Task: estimate the r²SCAN+rVV10 result for polar o-phase (Pca21) ZrO2 containing uncompensated O vacancies at a site concentration of 3.12% (Zr32O62 supercell, 0% biaxial strain in the (001) film plane, monodomain, long axis in direction 1 and fluorite-referenced polarization in direction 3) (remark: not checked against measurements).
Answer: out-of-plane d33,f of a substrate-clamped film -6.07 pm/V

Task: estimate the LDA result for V-doped polar orthorhombic (Pca2_1) Hf0.5Zr0.5O2 with V on 12.5% of the cation sites and compensating vacancies on 3.12% of the cation sites (unstressed, one Zr14Hf13V4O64 special quasi-random structure, single-domain, long axis labelled 1, positive 3 along the polarization relative to the fluorite parent phase) (remark: not checked against measurements).
Answer: film piezoelectric modulus d33,f under substrate clamping, along c -7.32 pm/V

Q: What does r²SCAN+rVV10 give for calcium- and hafnium-codoped wurtzite AlN, with 8.33% and 8.33% of cation sites occupied, respectively ((0001)-oriented film at -3% biaxial strain, single Al40Ca4Hf4N48 special quasirandom structure, monodomain) (remark: this method missed its lab check)?
A: The out-of-plane d33,f of a substrate-clamped film is 2.90 pm/V.

Q: What does LDA give for wurtzite AlN with Zn on 8.33% of the cation sites and Ti on 8.33% of the cation sites ((0001) film at -1% biaxial strain, one quasi-random Al40Zn4Ti4N48 cell, single domain) (remark: the same calculation in r2SCAN+rVV10 missed its lab check)?
A: The out-of-plane d33,f of a substrate-clamped film is 4.80 pm/V.

Task: estimate the PBEsol result for magnesium- and hafnium-codoped wurtzite AlN, with 16.7% and 16.7% of cation sites occupied, respectively ((0001)-oriented film at -3% biaxial strain, single Al32Mg8Hf8N48 special quasirandom structure, monodomain) (remark: the same calculation in r2SCAN+rVV10 missed its lab check).
Answer: out-of-plane d33,f of a substrate-clamped film 5.31 pm/V

Q: What does PBEsol give for wurtzite GaN doped with 8.33% La on the cation sites ((0001)-oriented film at 0% biaxial strain, single Ga44La4N48 special quasirandom structure, monodomain) (remark: the same calculation in r2SCAN+rVV10 missed its lab check)?
A: The out-of-plane d33,f of a substrate-clamped film is 2.93 pm/V.

Task: estimate the r²SCAN+rVV10 result for wurtzite Al0.75Sc0.25N doped with 8.33% La on the cation sites ((0001)-oriented film at -1% biaxial strain, single Al32Sc12La4N48 special quasirandom structure, monodomain) (remark: this method missed its lab check).
Answer: out-of-plane d33,f of a substrate-clamped film 8.36 pm/V

Q: What does r2SCAN give for wurtzite AlN with Mg on 16.7% of the cation sites and Zr on 16.7% of the cation sites ((0001) film at +3% biaxial strain, one quasi-random Al32Mg8Zr8N48 cell, single domain) (remark: the same calculation in r2SCAN+rVV10 missed its lab check)?
A: The out-of-plane d33,f of a substrate-clamped film is 20.37 pm/V.

Task: estimate the LDA result for wurtzite AlN doped with 33.3% Lu on the cation sites ((0001)-oriented film at -2% biaxial strain, single Al32Lu16N48 special quasirandom structure, monodomain) (remark: the same calculation in r2SCAN+rVV10 missed its lab check).
Answer: out-of-plane d33,f of a substrate-clamped film 6.56 pm/V

Task: estimate the r²SCAN+rVV10 result for wurtzite ZnO doped with 25% Ca on the cation sites ((0001)-oriented film at 0% biaxial strain, single Zn36Ca12O48 special quasirandom structure, monodomain) (remark: this method missed its lab check).
Answer: out-of-plane d33,f of a substrate-clamped film 13.40 pm/V

Task: estimate the r2SCAN result for wurtzite Al0.67Sc0.33N doped with 16.7% Y on the cation sites ((0001)-oriented film at -1% biaxial strain, single Al24Sc16Y8N48 special quasirandom structure, monodomain) (remark: the same calculation in r2SCAN+rVV10 missed its lab check).
Answer: out-of-plane d33,f of a substrate-clamped film 13.59 pm/V

Q: What does LDA give for Mo-doped polar orthorhombic (Pca2_1) ZrO2 with Mo on 12.5% of the cation sites and compensating vacancies on 6.25% of the cation sites (unstressed, one Zr26Mo4O64 special quasi-random structure, single-domain, long axis labelled 1, positive 3 along the polarization relative to the fluorite parent phase) (remark: not checked against measurements; functionals disagree widely)?
A: The film piezoelectric modulus d33,f under substrate clamping, along c is -4.21 pm/V.

Q: What does r2SCAN give for polar orthorhombic (Pca21) Hf0.75Zr0.25O2 with La on 12.5% of the cation sites and compensating vacancies on 3.12% of the O sites (stress-free, one quasi-random Hf21Zr7La4O62 cell, single domain, axis 1 the long one and 3 along the polarization as counted from fluorite) (remark: not checked against measurements; functionals disagree widely)?
A: The film piezoelectric modulus d33,f under substrate clamping, along c is 8.07 pm/V.

Task: estimate the LDA result for polar orthorhombic (Pca21) Hf0.5Zr0.5O2 with Ca on 3.12% of the cation sites and compensating vacancies on 1.56% of the O sites ((001) film at -2% biaxial strain, one quasi-random Zr16Hf15CaO63 cell, single domain, axis 1 the long one and 3 along the polarization as counted from fluorite) (remark: not checked against measurements; functionals disagree widely).
Answer: out-of-plane d33,f of a substrate-clamped film -2.28 pm/V

Q: What does PBEsol give for lutetium-doped ZrO2 in the polar Pca2_1 phase, Lu on 12.5% of cation sites with compensating V_O on 3.12% of O sites (unstressed, one Zr28Lu4O62 special quasi-random structure, single-domain, long axis labelled 1, positive 3 along the polarization relative to the fluorite parent phase) (remark: not checked against measurements; functionals disagree widely)?
A: The film piezoelectric modulus d33,f under substrate clamping, along c is -1.37 pm/V.

Task: estimate the PBEsol result for polar orthorhombic (Pca21) Hf0.5Zr0.5O2 with Gd on 12.5% of the cation sites and Nb on 12.5% of the cation sites (unstressed, one Hf12Zr12Gd4Nb4O64 special quasi-random structure, single-domain, long axis labelled 1, positive 3 along the polarization relative to the fluorite parent phase) (remark: not checked against measurements).
Answer: film piezoelectric modulus d33,f under substrate clamping, along c -5.46 pm/V

Task: estimate the r²SCAN+rVV10 result for magnesium-doped Hf0.5Zr0.5O2 in the polar Pca2_1 phase, Mg on 6.25% of cation sites with compensating V_O on 3.12% of O sites (biaxially strained (0%) (111) film, one Hf15Zr15Mg2O62 special quasi-random supercell, monodomain state, direction 1 the long axis and direction 3 the polar axis, with P measured from fluorite) (remark: not checked against measurements).
Answer: out-of-plane d33,f of a substrate-clamped film -0.36 pm/V

Task: estimate the r²SCAN+rVV10 result for barium-doped ZrO2 in the polar Pca2_1 phase, Ba on 6.25% of cation sites with compensating V_O on 3.12% of O sites (biaxially strained (0%) (001) film, one Zr30Ba2O62 special quasi-random supercell, monodomain state, direction 1 the long axis and direction 3 the polar axis, with P measured from fluorite) (remark: not checked against measurements).
Answer: out-of-plane d33,f of a substrate-clamped film -5.43 pm/V

Q: What does r2SCAN give for orthorhombic Pca2₁ Hf0.5Zr0.5O2 (biaxially strained (-2%) (011) film, one Hf16Zr16O64 special quasi-random supercell, monodomain state, direction 1 the long axis and direction 3 the polar axis, with P measured from fluorite) (remark: not checked against measurements)?
A: The out-of-plane d33,f of a substrate-clamped film is -0.78 pm/V.

Q: What does r2SCAN give for yttrium-doped HfO2 in the polar Pca2_1 phase, Y on 12.5% of cation sites with compensating V_O on 3.12% of O sites (biaxially strained (+2%) (111) film, one Hf28Y4O62 special quasi-random supercell, monodomain state, direction 1 the long axis and direction 3 the polar axis, with P measured from fluorite) (remark: not checked against measurements; functionals disagree widely)?
A: The out-of-plane d33,f of a substrate-clamped film is 6.56 pm/V.

Task: estimate the r²SCAN+rVV10 result for wurtzite GaN doped with 33.3% Lu on the cation sites ((0001)-oriented film at -1% biaxial strain, single Ga32Lu16N48 special quasirandom structure, monodomain) (remark: this method missed its lab check).
Answer: out-of-plane d33,f of a substrate-clamped film 5.95 pm/V

Task: estimate the LDA result for wurtzite AlN with Sc on 16.7% of the cation sites ((0001) film at +1% biaxial strain, one quasi-random Al40Sc8N48 cell, single domain) (remark: not checked against measurements).
Answer: out-of-plane d33,f of a substrate-clamped film 10.45 pm/V

Task: estimate the LDA result for zinc- and hafnium-codoped wurtzite AlN, with 16.7% and 16.7% of cation sites occupied, respectively ((0001)-oriented film at -2% biaxial strain, single Al32Zn8Hf8N48 special quasirandom structure, monodomain) (remark: the same calculation in r2SCAN+rVV10 missed its lab check).
Answer: out-of-plane d33,f of a substrate-clamped film 5.93 pm/V

Q: What does r2SCAN give for wurtzite GaN doped with 33.3% Gd on the cation sites ((0001)-oriented film at -3% biaxial strain, single Ga32Gd16N48 special quasirandom structure, monodomain) (remark: the same calculation in r2SCAN+rVV10 missed its lab check)?
A: The out-of-plane d33,f of a substrate-clamped film is 2.38 pm/V.

Task: estimate the LDA result for wurtzite ZnO with Mg on 16.7% of the cation sites ((0001) film at -2% biaxial strain, one quasi-random Zn40Mg8O48 cell, single domain) (remark: the same calculation in r2SCAN+rVV10 missed its lab check).
Answer: out-of-plane d33,f of a substrate-clamped film 4.17 pm/V

Q: What does r2SCAN give for wurtzite AlN with Ca on 8.33% of the cation sites and Ti on 8.33% of the cation sites ((0001) film at -2% biaxial strain, one quasi-random Al40Ca4Ti4N48 cell, single domain) (remark: the same calculation in r2SCAN+rVV10 missed its lab check)?
A: The out-of-plane d33,f of a substrate-clamped film is 3.46 pm/V.

Q: What does HSE06 give for lanthanum-doped wurtzite AlN (16.7% of cation sites) with dopants filling consecutive basal planes in turn (unstrained single-domain Al40La8N48 supercell) (remark: the same calculation in r2SCAN+rVV10 missed its lab check)?
A: The film piezoelectric modulus d33,f under substrate clamping, along c is 4.36 pm/V.

Q: What does LDA give for wurtzite ZnO doped with 66.7% Mg on the cation sites ((0001)-oriented film at +1% biaxial strain, single Mg32Zn16O48 special quasirandom structure, monodomain) (remark: the same calculation in r2SCAN+rVV10 missed its lab check)?
A: The out-of-plane d33,f of a substrate-clamped film is 14.62 pm/V.

Task: estimate the PBEsol result for wurtzite ZnO doped with 25% Cd on the cation sites ((0001)-oriented film at +2% biaxial strain, single Zn36Cd12O48 special quasirandom structure, monodomain) (remark: the same calculation in r2SCAN+rVV10 missed its lab check; the gap is narrow, which makes responses unsure).
Answer: out-of-plane d33,f of a substrate-clamped film 11.40 pm/V

Task: estimate the r2SCAN result for polar orthorhombic (Pca21) ZrO2 with Mg on 3.12% of the cation sites and compensating vacancies on 1.56% of the O sites ((111) film at 0% biaxial strain, one quasi-random Zr31MgO63 cell, single domain, axis 1 the long one and 3 along the polarization as counted from fluorite) (remark: not checked against measurements).
Answer: out-of-plane d33,f of a substrate-clamped film -2.38 pm/V

Q: What does r²SCAN+rVV10 give for calcium-doped HfO2 in the polar Pca2_1 phase, Ca on 3.12% of cation sites with compensating V_O on 1.56% of O sites (biaxially strained (0%) (111) film, one Hf31CaO63 special quasi-random supercell, monodomain state, direction 1 the long axis and direction 3 the polar axis, with P measured from fluorite) (remark: not checked against measurements)?
A: The out-of-plane d33,f of a substrate-clamped film is -1.88 pm/V.

Task: estimate the LDA result for yttrium-doped HfO2 in the polar Pca2_1 phase, Y on 6.25% of cation sites with compensating V_O on 1.56% of O sites (biaxially strained (0%) (001) film, one Hf30Y2O63 special quasi-random supercell, monodomain state, direction 1 the long axis and direction 3 the polar axis, with P measured from fluorite) (remark: not checked against measurements).
Answer: out-of-plane d33,f of a substrate-clamped film -3.59 pm/V